{"formula": "F-43m GaP with [C_Ga] = 1.5×10²¹ cm⁻³ (6.25% of Ga sites)", "case": "periodic array of neutral dopants, at the undoped r2SCAN lattice, no spin-orbit coupling", "xc": "TASK on r²SCAN geometries", "remark": "not checked against measurements", "C character at the bottom of the conduction band [%]": 7.0, "difference in conduction band edge energy between spin channels (minority minus majority) [eV]": 0.089}